Formula & Case & Method & Remark & Result \\
\hline
Si0.5Ge0.5(100)-(2×1), with one H on each dimer atom & etch step (*Si)SiF3 + HF(g) + H2O(g) → *SiH + H2O(g) + SiF4(g) (HF breaking the last Si-Si back bond, with H2O as the proton's relay; once the site has reacted with 2 HF), at a site where one Si atom starts bonded to F at 1.58, F at 1.59, F at 1.59, Si at 2.33 Å, 1.22 nm² cell & HSE06-D3(BJ)//r2SCAN+rVV10 & not checked against measurements; one random arrangement of the alloy & co-adsorption energy of both molecules before reaction (negative if bound) -0.71 eV; overall reaction energy, separated reactants to separated products -1.32 eV; reaction energy to the adsorbed products, referenced to the separated reactants, excluding desorption -1.84 eV; energy required to desorb both product molecules into the gas phase 0.52 eV \\
underdense amorphous InGaZnO$_4$ of density 5.24 g/cm³ & O atom (bonded to 2 In and 1 Ga; 3.32 Å from the defect) at an O vacancy holding two H (charge +2; as one H on metal and a hydroxyl; the missing O was bonded to 2 In and 2 Zn; nearest metals Zn at 1.9 Å, Zn at 2.0 Å, In at 2.3 Å, In at 2.7 Å and Ga at 3.5 Å) & LAK on r2SCAN geometries & such values missed their lab check; a learned potential made the glass & oxygen-17 quadrupolar coupling C_Q 4.43 MHz \\
product adduct of Si(OCH$_2$)(OCH$_3$)$_2$(CH$_2$CH$_2$CH$_3$) and Si(OH)(OSiH$_3$)$_3$ resulting from the gas-phase reaction between Si(OCH$_3$)$_3$(CH$_2$CH$_2$CH$_3$) and Si(O)(OSiH$_3$)$_3$ & doublet; second reactant: a molecular model of a non-bridging oxygen, which is an Si-O radical; surface modeled: silica & ωB97M-V//ωB97X-D3(BJ) & not checked against measurements & H$_{rel}$ (298 K, separated reactants as zero) -150.4 kJ/mol \\
C$_2$H$_6$ on Al-terminated Al$_3$Ta(110) & - & rev-vdW-DF2 & this method missed its lab check & chemisorption or physisorption energy (negative if bound) -0.21 eV; ΔE$_{form}$ (ref. CH$_4$(g) and H$_2$(g)) 0.50 eV \\
Si-Si bond breaking by HO$_2$⁻ in water via the O-O-preserving pathway for silicon modeled as a SiH(SiH$_3$)$_2$-SiH$_3$ cluster & 3 further explicit waters, etchant at 1 mol/L, an alternative to the lowest path found, associative path & LC-ωPBE-D3(BJ)/SMD//B3LYP-D4 & this method missed its lab check & Gibbs energy of activation at 25 °C taken as the largest increase from the reactants or any preceding minimum 101.7 kJ/mol \\
CoCl → Co + Cl (gas phase) & - & B2GP-PLYP-D3(BJ)//ωB97X-D3(BJ) & not checked against measurements; the double hybrid and the other functionals disagree; spin-contaminated; an electronic state is unsure & bond dissociation energy at 0 K 3.24 eV \\
bare rutile TiO2(110) & ordered monolayer of the phosphonic acid C12H27O3P (R-PO(OH)2 → RPO3H* + H*, R = dodecyl, H* on a surface anion), 3.49 molecules per nm², 2 per cell & rev-vdW-DF2 & this kind of calculation missed its lab check; sensitive to the slab's thickness; such tilts were far too large; protons moved, so the layer isn't quite the equation's product & mean chain tilt from the substrate normal 52 deg \\
CN–ScSi(010) adsorption system (scandium/silicon surface termination, Miller indices in the c < a < b setting) & - & rev-vdW-DF2 & the program warned about an electronic state & Bader charge on the adsorbate (net) -0.88 e; work-function difference between the surface with and without the adsorbate, one adsorbate per 1.16 nm² 0.57 eV; highest adsorbate normal-mode frequency (harmonic approximation) 1993 cm^-1 \\
Si vacancy with added H near the interface of SiO2 on the polar faces of 4H-SiC & 3.2 Å into the 4H-SiC from interface 1, the Si face, (0001), of 4H-SiC against SiO2 & HISS & one site in one model; the defect moves or rebonds away from this site; the same calculation in HSE06 missed its lab check & +1/-1 CTL referenced to the 4H-SiC VBM 1.59 eV \\
amorphous indium gallium zinc oxide with an atomic ratio of In:Ga:Zn = 5:1:6 & O atom (bonded to 2 In and 1 Zn; 2.86 Å from the defect) at interstitial H (charge -1; as a hydroxyl; nearest metals In at 2.6 Å, Zn at 2.6 Å, In at 2.7 Å, Zn at 2.7 Å and In at 2.8 Å) & LAK on r2SCAN geometries & such values missed their lab check; a learned potential made the glass; the structure isn't a minimum in HSE06; it may ionize in a larger cell; metals trap two of the electrons, and in HSE06 such forms are almost never as stable as charge +1 & oxygen-17 quadrupolar coupling C_Q 4.29 MHz \\
HfF$_4$(100) facet & reaction Hf* + 4 F* + 4 SiCl4(g) → Hf vacancy + HfCl4(g) + 4 SiFCl3(g) at a top Hf atom (originally bonded to 6 F), 1.52 nm² cell & RPBE//r2SCAN+rVV10 & r2SCAN+rVV10 missed its lab check on which materials etch & energy change of the overall reaction per etched atom -0.14 eV \\
aluminum arsenide & arsenic on the aluminum site, in its lowest form at each charge & hybrid DFT (HSE06) & not checked against measurements & (2+/+) level relative to the valence band maximum 0.68 eV; dε(+2/+1)/dP, referenced to the VBM 18 meV/GPa; pressure dependence of the (+2/+1) level depth below E$_C$, d(E$_C$ − E$_T$)/dP -40 meV/GPa \\